Calculated properties

(110)-oriented Fe4PtNi surface (space group Pmmm, No. 47), 4.2 Å thin film by hybrid DFT (HSE06) => WF 4.72 eV
(0001)-oriented Pd3In surface (space group P6_3/mmc, No. 194), 15.9 Å thin film by DFT (r2SCAN) => WF 4.77 eV